{"formula": "monoclinic HfO2", "sg": "P21/c", "case": "La on Hf's site next to Sc on Hf's site, charge -1, spin 1/2, about C1 symmetry, nucleus: La with 7 O at 2.23 to 2.47 Å, part of the defect, 2.35 Å from the atom with the most spin", "xc": "r²SCAN on HSE06 geometries", "remark": "this charge is never the stable one", "spin density integrated over the atom's Voronoi cell [electrons]": 0.026}
{"formula": "diamond cubic Si", "case": "Bi_Si, charge 0, spin 1/2, about Td symmetry, nucleus: Bi with 4 Si at 2.63 Å, part of the defect, 2.63 Å from the atom with the most spin", "xc": "HSE", "remark": "the cell is far too small for this state", "spin density integrated over the atom's Voronoi cell [electrons]": 0.008, "local s-channel spin population (PAW-sphere projection) [electrons]": 0.027, "local p-channel spin population (PAW-sphere projection) [electrons]": -0.015, "d contribution to the site's PAW-sphere spin magnetisation [electrons]": 0.001}
{"formula": "rock-salt MgO", "case": "Co_Mg, charge +2, spin 1/2, about D3d symmetry, nucleus: Mg with 6 O at 2.07 to 2.13 Å, 2.99 Å from the atom with the most spin, mean of 12 alike", "xc": "DD-PBE0 on HSE06 geometries", "spin density integrated over the atom's Voronoi cell [electrons]": 0.001}
{"formula": "zinc-blende AsGa", "sg": "F-43m, No. 216", "case": "Si_As–Si_As pair, charge -1, spin 1/2, about C2v symmetry, nucleus: Ga with 2 Si at 2.43 to 2.44 Å and 2 As at 2.46 Å, 2.43 Å from the atom with the most spin", "xc": "r²SCAN on HSE06 geometries", "remark": "probably depends on the cell's size", "spin density integrated over the atom's Voronoi cell [electrons]": 0.071}
{"formula": "4H-SiC", "sg": "P63mc", "case": "F on C's site next to Ge on Si's site, 4H polytype, charge 0, spin 1/2, on the hexagonal site of Si and the quasi-cubic site of C, about C1 symmetry, nucleus: Si with 4 C at 1.89 to 1.90 Å, 2.66 Å from the atom with the most spin", "xc": "HSE", "spin density integrated over the atom's Voronoi cell [electrons]": 0.067, "local s-channel spin population (PAW-sphere projection) [electrons]": 0.002, "local p-channel spin population (PAW-sphere projection) [electrons]": 0.003, "d contribution to the site's PAW-sphere spin magnetisation [electrons]": 0.017}
{"formula": "hafnon (HfO4Si)", "case": "N_O–Ti_Hf pair, charge 0, spin 1/2, about Cs symmetry, nucleus: Ti with 7 O at 2.01 to 2.27 Å and 1 N at 2.06 Å, part of the defect, 2.06 Å from the atom with the most spin", "xc": "DD-PBE0 on HSE06 geometries", "spin density integrated over the atom's Voronoi cell [electrons]": -0.022}
{"formula": "wurtzite GaN", "sg": "P63mc", "case": "Mn on Ga's site next to P on N's site, charge 0, spin 2, about C3v symmetry, nucleus: P with 1 Mn at 2.24 Å and 3 Ga at 2.24 Å, part of the defect, 2.24 Å from the atom with the most spin", "xc": "HSE", "spin density integrated over the atom's Voronoi cell [electrons]": -0.185, "local s-channel spin population (PAW-sphere projection) [electrons]": -0.015, "local p-channel spin population (PAW-sphere projection) [electrons]": -0.133, "d contribution to the site's PAW-sphere spin magnetisation [electrons]": 0.014}
{"formula": "wurtzite AlN", "sg": "P63mc, No. 186", "case": "O_N–Zr_Al pair, charge -1, spin 1/2, about Cs symmetry, nucleus: Zr with 1 O at 2.11 Å and 4 N at 2.11 to 2.80 Å, part of the defect and with the most spin", "xc": "PBEsol on HSE06 geometries", "spin density integrated over the atom's Voronoi cell [electrons]": 0.455}